Be2Zn5S4Se3 (#160), I_Se center (site 1 of 3), site fraction 1/9 by r2SCAN -> theoretical max. energy gap near E_F 2.069 eV, theoretical E_gap (HOMO-LUMO) 0.000 eV